amorphous mixed oxide of indium, gallium and zinc in the atomic proportions 1:3:6, O atom (neighbours Ga at 1.82 Å (which has 4 O), Zn at 1.92 Å (2 O), In at 2.07 Å (5 O); 3.2 Å from the defect) at an O vacancy (charge +1; the missing O was bonded to 1 Ga and 3 Zn; nearest metals Zn at 1.7 Å, Zn at 1.7 Å, Zn at 2.5 Å, Ga at 2.8 Å and Zn at 3.1 Å)
functional: r2SCAN
remark: a learned potential made the glass; this form is never the stable one in HSE06
site-projected s spin magnetisation (PAW sphere): 0.005 electrons
on-site p spin magnetisation within the PAW radius: 0.038 electrons

amorphous Al2O3 on amorphous InGaZnO4, added F atom (bonded to 2 Al at 1.89 to 1.90 Å and 1 In at 2.40 Å; 0.7 Å into the amorphous Al2O3 from the interface) at an O vacancy with added 2 F (charge 0; 0.5 Å into the amorphous Al2O3 from the interface) in a stack
functional: r2SCAN ΔSCF on HSE06 geometries
remark: atoms' shifts narrowly missed their lab check; one small model of the interface; includes a wider rearrangement of the stack; atoms move off their sites
F 1s core-electron binding energy (CEBE) relative to Ev of amorphous InGaZnO4, after one-point calibration to experiment: 684.32 eV

Re7B3 in P63mc, r2SCAN structure
functional: HSE06
ρλ along the a axis at constant λ: 17.6 ×10⁻¹⁶ Ω m²
resistivity–mean free path product for transport along c, constant-λ approximation: 14.1 ×10⁻¹⁶ Ω m²
ρ·λ (constant-MFP model, with ρ taken as 3/Tr σ): 16.2 ×10⁻¹⁶ Ω m²

InGaZnO4 with an amorphous structure, O atom (bonded to 1 In and 2 Ga; 3.20 Å from the defect) at an O vacancy holding one H (charge -1; as H on metal; the missing O was bonded to 2 In and 1 Ga; nearest metals Ga at 2.1 Å, Ga at 2.3 Å, In at 2.6 Å, In at 2.8 Å and In at 3.5 Å)
functional: r2SCAN
remark: not checked against measurements; a learned potential made the glass; it may ionize in a larger cell; metals trap two of the electrons, and in HSE06 such forms are almost never as stable as charge +1; without the cell's charged background, about 0.2 eV higher per unit of positive charge; with the core hole its sign may differ
initial-state O 1s binding energy relative to the average for oxygen in the defect-free film: 0.11 eV
change in the atom's initial-state O 1s binding energy on introducing the defect: -0.14 eV

NiAl(110)-supported Al_4 cluster (bare support), lowest-energy isomer identified, without surface reaction
functional: r2SCAN+rVV10
remark: this method missed its lab check; a larger cell may hold a lower, longer shape
binding energy per atom relative to isolated adatoms (positive = bound): 0.30 eV
E_(N−1) + E1 − EN (adsorbed clusters and isolated adatom): 0.47 eV
formation energy per atom with respect to bulk metal: -0.03 eV
per-atom atomization energy of the supported cluster, to free atoms and the bare surface: 3.76 eV
energy to split into supported clusters of 2 and 2 atoms: 0.46 eV

bare (-111) surface of the monoclinic polymorph of HfO2, ordered monolayer of the thiol C12H23F3S (R-SH → RS* + H*, R = 12,12,12-trifluorododecyl, H* on a surface anion), grafting density 4.58 molecules/nm², 2 per simulation cell
functional: rev-vdW-DF2
remark: not checked against measurements; protons moved, so the layer isn't quite the equation's product
monolayer formation energy per molecule from the uncoated substrate and the vapor (negative values favorable): -1.87 eV
area-normalized reaction energy with respect to the uncoated substrate and the vapor (negative values favorable): -8.6 eV/nm²

amorphous mixed oxide of indium, gallium and zinc in the atomic proportions 3:1:1, O atom (bonded to 4 In at 2.12 to 2.37 Å), quenched, defect-free, sample ID 1
functional: r2SCAN
remark: such values missed their lab check; a learned potential made the glass
oxygen-17 quadrupolar coupling C_Q: -2.73 MHz
EFG asymmetry parameter η: 0.59

cyclo[CH2CH2CH2CHCHCH] adsorbed on Al-terminated RuAl(100)
functional: rev-vdW-DF2
remark: this method missed its lab check
formation energy w.r.t. CH4(g) + H2(g): 4.49 eV

amorphous-phase In2O3, reaction In-O + HF → In-F + H-O of one molecule with one In-O bond, for one 2.3 Å In–O linkage taken as typical, its attacked In having 7 bonds to O and its outgoing O bridging 4 In at 99°, 107° and 121° to the linkage
functional: PBE0-D3(BJ) on r2SCAN+rVV10 geometries
remark: the same calculation in r2SCAN+rVV10 missed its lab check on reaction energies; a learned potential made the glass; other bonds change too; the search is unsure in glasses with a metal; the molecule falls apart with no barrier
E(product) − E(empty glass) − E(free molecule): -0.38 eV

hexagonal Hf5Ge3 in P63/mcm, hexagonal, at the r2SCAN equilibrium geometry
functional: r2SCAN
ρλ along the a axis at constant λ: 30.9 ×10⁻¹⁶ Ω m²
resistivity–mean free path product for transport along c, constant-λ approximation: 15.8 ×10⁻¹⁶ Ω m²
ρ·λ (constant-MFP model, with ρ taken as 3/Tr σ): 23.5 ×10⁻¹⁶ Ω m²

unimolecular gas-phase decomposition of SiF3(O2CH) to SiF3 + O2CH
functional: B2GP-PLYP-D3(BJ)//ωB97X-D3(BJ)
remark: not checked against measurements
bond dissociation energy D_0: 5.53 eV

bulk AlF3 crystal in R-3c, etch reaction AlF3(s) + 3 CH4(g) → Al(CH3)3(g) + 3 HF(g)
functional: rev-vdW-DF2//r2SCAN+rVV10
remark: only r2SCAN+rVV10 has a lab check's verdict
overall reaction energy, normalized per atom removed: 8.56 eV

an adlayer of atomic O on Si-terminated ZrSi2(021) (axes c < a < b), 0.92 nm² cell
functional: rev-vdW-DF2
work function at a coverage of 1.1 per nm²: 4.96 eV
Bader net charge per adsorbed species (mean) at 1.1/nm²: -1.45 e
work function at a coverage of 4.4 per nm²: 4.90 eV
Bader net charge per adsorbed species (mean) at 4.4/nm²: -1.50 e

diamond cubic Si in Fd-3m, Sc on Si's site, charge 0, spin 1/2, about Cs symmetry, nucleus: Si with 4 Si at 2.35 to 2.36 Å, 7.19 Å from the atom with the most spin
functional: HSE06
remark: sensitive to the k-mesh; the isotropic part lacks core polarization
²⁹Si HFC Axx (principal value of smallest magnitude): -2.63 MHz
²⁹Si A-tensor principal component of second-largest magnitude: -2.84 MHz
²⁹Si principal hyperfine coupling constant of largest magnitude: -6.23 MHz

interstitial H near the interface of amorphous Al2O3 on amorphous In3GaZn2O8, 2.5 Å into the amorphous In3GaZn2O8 from interface 1, bonded to 1 O at charge +1, bonded to 1 O at charge -1, Fermi level at the VBM of amorphous In3GaZn2O8, against H2 molecules
functional: r2SCAN
remark: one site in one model; the H stays a proton, with its electrons on the stack's own atoms; not checked against measurements
E^f (q = -1): 1.74 eV

2×1-reconstructed clean Ge(001), reaction NH3(g) → NH2* + H* (dissociative adsorption) at the two atoms of one dimer (bare Ge and bare Ge), surface cell area 2.56 nm²
functional: RPBE//r2SCAN+rVV10
remark: r2SCAN+rVV10 missed its lab check on barriers
barrier height referenced to the adsorbed state: 1.40 eV
ETS − E(separated reactants): 0.77 eV
barrier for the reverse reaction: 1.08 eV